Simulation summary

CH₃Cl(a) → CH₃(a) + Cl(a) on the Mo(111) facet by r²SCAN+rVV10//rev-vdW-DF2 (remark: the same calculation in rev-vdW-DF2 missed its lab check) → activation energy (Ea) relative to the adsorbed reactant state 0.23 eV, saddle-point energy with respect to the gaseous reactant -0.47 eV
SiHF₂(a) → SiHF(a) + F(a) on the Ir(211) facet by rev-vdW-DF2 (remark: this method missed its lab check) → activation energy (Ea) relative to the adsorbed reactant state 0.94 eV
SiH₃OC(CH₃)(CHC(CH₃)(O))* → SiH₂OC(CH₃)(CHC(CH₃)(O))* + H* on Rh(111) by rev-vdW-DF2 (remark: this method missed its lab check; a lower, chelated state may have been missed; the path may rise further; the barrier may be far too high, as the path may not begin at the reactant's lowest pose; it probably has a faster way to split; only an estimate, as no saddle converged; a reactant or product has no intact minimum; further bonds break past the saddle) → activation energy (Ea) relative to the adsorbed reactant state 1.03 eV
HCOOH(a) → COOH(a) + H(a) on the Ru(10-11) facet by r²SCAN+rVV10//rev-vdW-DF2 (remark: the same calculation in rev-vdW-DF2 missed its lab check) → activation energy (Ea) relative to the adsorbed reactant state 0.06 eV, saddle-point energy with respect to the gaseous reactant -1.30 eV
the reaction CH3C(N)NCH(CH)CH2* → CH3C(N)N* + CH2CHCH* on Al/Co-terminated CoAl(110) by RPBE//rev-vdW-DF2 → activation energy (Ea) relative to the adsorbed reactant state 0.58 eV
the reaction Al(acac)(CH3)2* → Al(acac)(CH3)* + CH3* on Al/Sc-terminated Al3Sc(111), acac: acetylacetonate by optB88-vdW//rev-vdW-DF2 (remark: the same calculation in rev-vdW-DF2 missed its lab check) → activation energy (Ea) relative to the adsorbed reactant state 0.94 eV, saddle-point energy with respect to the gaseous reactant -0.70 eV
SiClF₂* → SiClF* + F* on the Ni/Si-terminated NiSi(010) surface (lattice parameters b < a < c) by optB88-vdW//rev-vdW-DF2 (remark: the same calculation in rev-vdW-DF2 missed its lab check) → activation energy (Ea) relative to the adsorbed reactant state 0.43 eV
elementary step SiClCH₃* + * → CH₃* + SiCl* on tetragonal MoSi₂(112) with Si termination by RPBE//rev-vdW-DF2 → activation energy (Ea) relative to the adsorbed reactant state 1.33 eV
SiCl₃OCH(CH₂N(CH₃)₂)(CH₃)_ad → dmap_ad + SiCl₃_ad at the (111) surface of NiSi₂ (Si-terminated), dmap: 1-dimethylamino-2-propoxide by r²SCAN+rVV10//rev-vdW-DF2 (remark: the same calculation in rev-vdW-DF2 missed its lab check; a lower path, on which other bonds change too, may exist; only an estimate, as no saddle converged) → activation energy (Ea) relative to the adsorbed reactant state 1.76 eV, saddle-point energy with respect to the gaseous reactant 0.46 eV